Computed values

When FeK2F4 in I4/mmm, tetragonal is calculated with r2SCAN+U, the average frequency weighted by the K partial VDOS is 123 cm⁻¹, the average frequency weighted by the Fe partial VDOS is 231 cm⁻¹ and the average frequency weighted by the F partial VDOS is 226 cm⁻¹. When SnScCuS4 in Imma, orthorhombic (at 600 K) is calculated with DFT (r2SCAN), the lattice contribution to the thermal conductivity is 2.3 W/(m·K), the lattice thermal conductivity without isotope scattering is 2.3 W/(m·K), the phonon thermal conductivity κph in grains of size 100 nm is 1.5 W/(m·K), the phonon thermal diffusivity is 1.1 mm²/s, the heat capacity at constant volume (Cv) is 1.98 MJ/(m³ K) and the heat-capacity-weighted anharmonic phonon linewidth as a percentage of frequency is 6.5. When electrons in BiSe2 in C2/m, monoclinic is calculated with HSE06+SOC, the thermoelectric power at 900 K and a carrier density of 1e+18 cm⁻³ is -562 uV/K, the thermoelectric power at 900 K and a carrier density of 1e+19 cm⁻³ is -416 uV/K, the thermoelectric power at 900 K and a carrier density of 1e+20 cm⁻³ is -236 uV/K and the thermoelectric power at 900 K and a carrier density of 1e+21 cm⁻³ is -84 uV/K. We ran DFT (r2SCAN) on MgB4 in Pnma, orthorhombic and found that its temperature derivative of thermal pressure in the a direction at 300 K is 1.6 MPa/K, its temperature derivative of thermal pressure in the b direction at 300 K is 3.2 MPa/K and its ∂Pc/∂T at constant strain at 300 K is 4.5 MPa/K. When CuSrO2 in Cmcm, orthorhombic (at 600 K) is calculated with DFT (r2SCAN), the median free path ℓ of the phonons that carry heat is 13 nm, the median group velocity of heat-carrying phonons is 3.2 km s⁻¹ and the median τ of heat-carrying phonons is 4.0 ps. When holes in spinel Sn3N4 in Fd-3m, cubic is calculated with HSE06+SOC, the thermoelectric power at 900 K and a carrier density of 1e+18 cm⁻³ is 894 uV/K, the thermoelectric power at 900 K and a carrier density of 1e+19 cm⁻³ is 697 uV/K, the thermoelectric power at 900 K and a carrier density of 1e+20 cm⁻³ is 498 uV/K and the thermoelectric power at 900 K and a carrier density of 1e+21 cm⁻³ is 299 uV/K. We ran DFT (r2SCAN) on LaRhO3 in Pnma and found that its mass-specific isochoric heat capacity at 298 K is 0.346 J/(g K). When holes in TlHgCl3 in Pnma is calculated with HSE06+SOC, the thermoelectric power at 900 K and a carrier density of 1e+18 cm⁻³ is 727 uV/K, the thermoelectric power at 900 K and a carrier density of 1e+19 cm⁻³ is 528 uV/K, the thermoelectric power at 900 K and a carrier density of 1e+20 cm⁻³ is 331 uV/K and the thermoelectric power at 900 K and a carrier density of 1e+21 cm⁻³ is 138 uV/K. We ran r2SCAN+U on InMoO4 in P21/c (at 300 K) and found that its phonon frequency at 50% of cumulative κ_lat (grain size 100 nm) is 78 cm⁻¹ and its phonon frequency at 90% of cumulative κ_lat (grain size 100 nm) is 250 cm⁻¹. When holes in AlScO3 in P2_1/m, monoclinic is calculated with HSE06+SOC, the thermoelectric power at 600 K and a carrier density of 1e+18 cm⁻³ is 828 uV/K, the thermoelectric power at 600 K and a carrier density of 1e+19 cm⁻³ is 630 uV/K, the thermoelectric power at 600 K and a carrier density of 1e+20 cm⁻³ is 432 uV/K and the thermoelectric power at 600 K and a carrier density of 1e+21 cm⁻³ is 236 uV/K. When wurtz-kesterite SnZnLi2S4 is calculated with DFT (r2SCAN), the mass-specific isochoric heat capacity at 298 K is 0.537 J/(g K). We ran DFT (r2SCAN) on CaB2C2 in I4/mcm, tetragonal (at 600 K) and found that its 3rd-order/2nd-order force ratio in percent for thermal displacements with classical statistics is 17, its 4ph percentage of the scattering rate of heat-carrying modes is 12 and its wave-like tunneling share of κL in percent is 3. When electrons in ZrP2S6 in P4_2/m, tetragonal is calculated with r2SCAN+SOC, the thermoelectric power at 300 K and a carrier density of 1e+18 cm⁻³ is -472 uV/K, the thermoelectric power at 300 K and a carrier density of 1e+19 cm⁻³ is -277 uV/K, the thermoelectric power at 300 K and a carrier density of 1e+20 cm⁻³ is -111 uV/K and the thermoelectric power at 300 K and a carrier density of 1e+21 cm⁻³ is -48 uV/K. We ran DFT (r2SCAN) on Al2EuS4 in Cccm, orthorhombic (remark: without LO-TO splitting) and found that its highest optical phonon frequency at Γ is 521 cm⁻¹. When ZnCdMg30O32 in P4/mmm, tetragonal (at 600 K) is calculated with DFT (r2SCAN), the frequency at 50% cumulative lattice thermal conductivity is 68 cm⁻¹ and the frequency at 90% cumulative lattice thermal conductivity is 300 cm⁻¹. When electrons in AuOF in R-3, rhombohedral is calculated with r2SCAN+SOC, the largest ratio of power factor to scattering time at 300 K is 8.7 ×10¹⁰ W/(m K² s), the largest ratio of power factor to scattering time at 600 K is 13 ×10¹⁰ W/(m K² s) and the largest ratio of power factor to scattering time at 900 K is 15 ×10¹⁰ W/(m K² s).